Simulation summary

interstitial O in amorphous In2O3
functional: HISS
remark: a learned potential made the glass; not checked against measurements, and a related check on crystals missed
σ[ε(0/-2)], site-to-site: 0.27 eV
σ[ε(0/-2) − E_V] over sites: 0.31 eV

substitutional Cl on the O site in amorphous Ga-Zn-O (Ga:Zn = 2:1)
functional: HSE06 (relaxed in HSE06)
remark: a learned potential made the glass; not checked against measurements; some of its traps are shallow in r2SCAN, and may ionise in a larger cell
σ[ε(+1/-1)], site-to-site: 0.36 eV

O at an interstitial site in amorphous In-Ga-Zn oxide (In:Ga:Zn = 3:1:2 at. ratio)
functional: HSE06 (relaxed in HSE06)
remark: a learned potential made the glass; not checked against measurements, and a related check on crystals missed
σ[ε(0/-2)], site-to-site: 0.14 eV
σ[ε(0/-2) − E_V] over sites: 0.15 eV

one N atom replacing one O atom in amorphous In-Ga-Zn oxide (In:Ga:Zn atomic ratio 2:3:1)
functional: HISS
remark: a learned potential made the glass; not checked against measurements, and a related check on crystals missed; a single hole may be bound too weakly
σ[ε(+1/0)], site-to-site: 0.67 eV
σ[ε(+1/0) − E_V] over sites: 0.61 eV

interstitial O in non-crystalline In-Zn oxide of metal ratio In:Zn = 1:3
functional: DD-PBE0
remark: a learned potential made the glass; not checked against measurements, and a related check on crystals missed
σ[ε(0/-2)], site-to-site: 0.12 eV
σ[ε(0/-2) − E_V] over sites: 0.14 eV

O at an interstitial site in amorphous In-Ga-Zn oxide (In:Ga:Zn = 4:1:1 at. ratio)
functional: DFT-r2SCAN
remark: a learned potential made the glass; not checked against measurements, and a related check on crystals missed
σ[ε(0/-2)], site-to-site: 0.19 eV
σ[ε(0/-2) − E_V] over sites: 0.20 eV

an O vacancy holding one H in amorphous Sn-Zn oxide (Sn:Zn = 1:2)
functional: HISS
remark: a learned potential made the glass; not checked against measurements; some of its traps are shallow in r2SCAN, and may ionise in a larger cell
σ[ε(+1/-1)], site-to-site: 0.40 eV
σ[ε(+1/-1)] over sites, any downhill hops included for each charge state: 0.37 eV

V_O defect in amorphous In-Sb oxide, In/Sb = 5/1
functional: DFT-r2SCAN
remark: a learned potential made the glass; not checked against measurements; the RPA puts such levels lower in energy; some of its traps are shallow in r2SCAN, and may ionise in a larger cell; leaves out sites that trap nothing; at some sites another trap is over 1 eV lower
σ[ε(+2/0)], site-to-site: 0.33 eV
σ[ε(+2/0)] over sites, any downhill hops included for each charge state: 0.32 eV
σ[ε(+2/0)] over sites, both charges kept on one site: 0.22 eV